Simulation summary

| Crystal | Symmetry | Case | Theory | Remark | Result |
|---|---|---|---|---|---|
| tetragonal Cu2RuAl3Co2 | I4mm | - | r2SCAN meta-GGA | - | net magnetic moment μ 0.50 μB per atom |
| tetragonal ZnLiRbSe2 | I-4m2 | - | DFT (PBEsol) | doubtful | directionally averaged hole effective mass (harmonic mean) 0.538 m_0 |
| BaIr2Sb2 | I4/mmm | - | HSE06 hybrid DFT | - | near-Fermi-level density of states (DOS, window half-width ≈ 0.2 eV) 0.424 states/eV per atom; Voigt–Reuss–Hill shear modulus 38.50 GPa; Young's modulus (Voigt–Reuss–Hill average) 98.78 GPa; elastic constant C11 158.3 GPa; elastic constant C12 60.85 GPa; elastic constant C13 52.14 GPa |
| SrCO3 | R3m | - | revTPSS | - | computed direct gap E_g,dir 4.887 eV |
| tetragonal Zn3ZrSc2 | P4/mmm | - | DFT (PBEsol) | - | softest optical mode frequency at q = 0 (negative if unstable) 101.2 cm-1; phonon-limited in-plane resistivity ρ_ab at 300 K 44.63 μΩ-cm; phonon-induced electrical resistivity in the c direction at 300 K 57.60 μΩ-cm; λ_ep 0.335; electronic mean free path ℓ at 300 K 3.568 nm |
| monoclinic Al2Au2S3Se | C2 | - | DFT (PBEsol) | - | m_e* 0.27 m_0 |
| rhombohedral FeBiO3 | R-3c | - | WC | - | computed bandgap energy 0.00 eV |
| trigonal PtAs | P-3m1 | - | PET-OMat-S (machine-learned potential) | - | formation energy -0.34 eV atom⁻¹ |
| orthorhombic ZrWO4 | Imm2 | constrained to the WMoO4 lattice | DFT (PBEsol) | without LO-TO splitting | highest phonon wavenumber at q = 0 (without LO–TO splitting) 973 cm-1 |
| tetragonal Ga2ZnCuLa | I-4m2 | - | DFT (PBEsol) | - | softest optical mode frequency at q = 0 (negative if unstable) 51.57 cm-1 |
| orthorhombic SnAg | Pmma | - | DFT (PBEsol) | - | formation energy 0.05 eV atom⁻¹ |
| hexagonal InPd2Sr | P63/mmc | +0.5% [11-20] uniaxial strain | r2SCAN meta-GGA | - | mean ε_trans -0.182 % |
| cubic Ir4YCa | F-43m | - | HSE06 hybrid DFT | - | near-Fermi-level density of states (DOS, window half-width ≈ 0.2 eV) 0.679 states/eV per atom; Voigt–Reuss–Hill shear modulus 85.62 GPa; Young's modulus (Voigt–Reuss–Hill average) 224.9 GPa; elastic constant C11 293.5 GPa; elastic constant C12 154.1 GPa; elastic constant C44 98.26 GPa |
| ScO2 | P-1 | +2% uniaxial strain along [001] | HSE06 hybrid DFT | - | computed bandgap energy 0.00 eV |
| monoclinic AlAu2 | C2/m | - | r2SCAN meta-GGA | without LO-TO splitting | highest phonon wavenumber at q = 0 (without LO–TO splitting) 301 cm-1 |
| AlGaP2Te6Se2 | P1 | - | DFT (PBEsol) | - | V/N 29.5 Å³ per atom |